r²SCAN run on amorphous oxide with a metal composition of In:Ga:Zn = 2:3:1, In atom (bonded to 6 O; to 5 O without the defect; 2.84 Å from the defect) at an O vacancy (charge +2; the missing O was bonded to 4 In; nearest metals In at 2.2 Å, In at 2.4 Å, In at 2.6 Å, Ga at 2.7 Å and In at 2.8 Å) (remark: not checked against measurements; a learned potential made the glass; without the cell's charged background, about 0.2 eV higher per unit of positive charge; with the core hole its sign may differ) finished: initial-state indium 1s core-electron binding energy minus its mean value in the film without defects = 0.66 eV, In 1s binding energy shift without final-state effects, relative to the same atom in the absence of the defect = 0.27 eV
r²SCAN run on amorphous Ga-Zn-O with Ga:Zn = 5:1, O atom (bonded to 3 Ga; 3.20 Å from the defect) at an O vacancy (charge 0; the missing O was bonded to 2 Ga and 1 Zn; nearest metals Ga at 1.4 Å, Ga at 1.6 Å, Zn at 2.3 Å, Ga at 2.8 Å and Ga at 3.2 Å) (remark: such values missed their lab check; a learned potential made the glass) finished: ¹⁷O NMR quadrupolar coupling parameter C_Q = 4.94 MHz, η (EFG) = 0.39
rev-vdW-DF2 run on Ru(tmm)(CO)3 adsorbed on Al-terminated RuAl(100) precovered with 1.9 tmm per nm², 1.61 nm² cell, tmm: trimethylenemethane (remark: this method missed its lab check on clean surfaces; it binds differently on the clean surface) finished: ΔE_ads relative to the clean surface (positive = weaker adsorption) = -0.05 eV
r2SCAN+rVV10 run on Mo(110) with no preadsorbed species, band of the rock of CH3 bonded to Al and Mo (mixed with the rock of CH3 bonded to Al; the lower in wavenumber of 2 such; one mode per cell) at the reacting site after the step AlMe3 → AlMe2* + Me*, simulation cell of 1.1 nm² (remark: the product may have lower forms) finished: share of the assigned vibration in the band = 72 %
r²SCAN run on cubic ruthenium monosilicide (RuSi) in Pm-3m, No. 221, W solute, chemical-potential range limited by precipitation of the pure elements or by vacancies forming spontaneously, without other compounds as competing phases (remark: this method missed its lab check; may not be converged with the cell's size; this route is in doubt) finished: Q (V_Ru mechanism, equilibrium, Ru-rich, from the most stable site) = 4.86 eV, Ru-rich equilibrium activation enthalpy of diffusion via V_Si, with its most stable site as the zero of energy = 5.48 eV, Si-rich equilibrium activation enthalpy of diffusion via V_Ru, with its most stable site as the zero of energy = 4.59 eV, Q (V_Si mechanism, equilibrium, Si-rich, from the most stable site) = 6.29 eV
optB88-vdW//rev-vdW-DF2 run on cyclo[C(CH3)CHCCHCH](ads) → cyclo[C(CH2)CHCCHCH](ads) + H(ads) on Al-terminated ZrAl3(110) (D0_23 structure) (remark: the same calculation in rev-vdW-DF2 missed its lab check) finished: activation barrier relative to the adsorbed reactant = 1.11 eV
rev-vdW-DF2 run on C absorbed interstitially below the stepped Rh(211) surface, C in its lowest-energy position at 2.15–4.3 Å depth, 1.4 atoms nm⁻² finished: frozen-host frequency of the lowest-lying of the three vibrational modes of the carbon atom = 569 1/cm, C vibrational frequency (second highest of three modes, frozen lattice) = 573 1/cm, C local vibrational mode (LVM) frequency, highest of three, host frozen = 574 1/cm
HSE06 run on monoclinic HfO2 in P21/c, Ti on Hf's site next to Zr on Hf's site, charge +1, spin 1/2, about C1 symmetry, nucleus: O with 1 Ti at 2.06 Å, 1 Zr at 2.24 Å and 1 Hf at 2.27 Å, with the most spin finished: integrated p spin density inside the atomic PAW sphere = 0.661 electrons
PBEsol on r2SCAN+rVV10 geometries run on vacuum-separated ZrO2 (011) slab containing 8 cation planes and constructed from the non-centrosymmetric orthorhombic structure (space group Pca2_1), polar along c, 1 O removed from each face per 38 Å² cell and 2 F added per O removed, polarity labels refer to the as-cut slab (remark: not checked against measurements; the film left that phase as it relaxed, and what it became depends on the search; the bare film is only metastable) finished: reaction energy relative to the bare film per O replaced by 2 F, consuming HF and releasing H2O (negative if favorable) = -2.838 eV
ωB97M-V//r2SCAN+rVV10 run on MgF2(110) facet, reaction Mg* + F* + Hacnac(g) → Mg(acnac)* + HF(g) (acnac = 4-iminopent-2-en-2-olate) at a top Mg atom (originally bonded to 5 F), cell area 1.58 nm² (remark: not checked against measurements) finished: ligand-uptake reaction energy = -0.22 eV
rev-vdW-DF2 run on amorphous SiO2 with 4.1 OH/nm², band of the bend of OH bonded to Si (mixed with the Si-O stretch of OH bonded to Si; the 2nd highest in wavenumber of 3 such; one mode per cell) at the reacting site before the step O-H* + O-Hf(OH)3* → (O)2Hf(OH)2* + H2O (earlier: HfCl4 binds at O-H and loses Cl as HCl, then H2O replaces the grafted group's Cl with OH, releasing HCl (three times)), simulation cell of 1.5 nm² (remark: such values missed their lab check in r2SCAN+rVV10; one small patch, and a learned potential made the glass) finished: ω_harm = 1022 1/cm
r2SCAN+rVV10 run on TDMAT precursor adsorbed on clean Pt(111), not dissociated, surface concentration 0.94E14 cm-2 (remark: this method missed its lab check; the program warned about an electronic state) finished: electronic adsorption energy ΔE_ads, exothermic negative = -3.57 eV